Calculated properties

formula  system  method  remark  solute segregation energy, referenced to a substitutional site in bulk CuAl₂ (negative values favour segregation) [eV]
theta-phase CuAl₂, (112)[11̄0] symmetric tilt GB, Ni on Cu site  substitutional at the most open Cu site, one solute per 0.83 nm²  DFT (r2SCAN)  not checked against measurements  0.10